DFT results

Formula; Symmetry; Functional; Remark; Result
Ga3AlAs3Sb; Amm2, no. 38; DFT-r2SCAN; -; hole mass (harmonic mean over directions) 0.130 m_e
Mg6GeO8; Fm-3m, no. 225; DFT-PBEsol; doubtful; hole mass (harmonic mean over directions) 1.135 m_e
SrBePH; P3m1; DFT-PBEsol; -; "hole mass (harmonic mean over directions) 0.536 m_e; shear modulus (Hill average) 57.41 GPa; Young's modulus (Hill average) 135.1 GPa; elastic constant C11 168.1 GPa; elastic constant C12 35.38 GPa"
YScNb2O8; P2; optB86b-vdW; doubtful; hole mass (harmonic mean over directions) 1.968 m_e
Be4ZnS5; R3m, no. 160; DFT-PBEsol; -; hole mass (harmonic mean over directions) 0.593 m_e
CuBS2; P21, no. 4; DFT-PBEsol; -; "hole mass (harmonic mean over directions) 1.400 m_e; shear modulus (Hill average) 39.71 GPa; Young's modulus (Hill average) 100.8 GPa; Poisson's ratio (Hill average) 0.270; longitudinal speed of sound in a polycrystal 5.761 km/s"
Y2VAsO8; I-4m2, no. 119; revTPSS; -; hole mass (harmonic mean over directions) 3.773 m_e
Fr3ScF6; I4/m, no. 87; DFT-PBEsol; doubtful: two programs disagree under PBEsol; hole mass (harmonic mean over directions) 3.212 m_e
KLa2RuO6; C2/m; DFT-r2SCAN; not the ground state; "hole mass (harmonic mean over directions) 3.039 m_e; largest spin moment on one atom 1.805 μB"
In4AlP5; I-4m2; GAM; -; hole mass (harmonic mean over directions) 0.242 m_e
Cd2Mg3ZnSe6; P1, no. 1; DFT-PBEsol; -; "hole mass (harmonic mean over directions) 0.379 m_e; shear modulus (Hill average) 16.60 GPa; Young's modulus (Hill average) 44.94 GPa; Poisson's ratio (Hill average) 0.354; longitudinal speed of sound in a polycrystal 4.066 km/s"
SrNiSO6; P312, no. 149; DFT-r2SCAN; -; hole mass (harmonic mean over directions) 2.511 m_e
Ga3AlP2Sb2; Cmm2, no. 35; AK13; -; hole mass (harmonic mean over directions) 0.216 m_e
AlInGa2Sb3As; Cm, no. 8; DFT-r2SCAN; -; hole mass (harmonic mean over directions) 0.092 m_e
Ba3Pb2SnS6; C2; DFT-PBEsol; doubtful; hole mass (harmonic mean over directions) 0.822 m_e
BiSbO4; Cm; r²SCAN-L; doubtful; hole mass (harmonic mean over directions) 1.303 m_e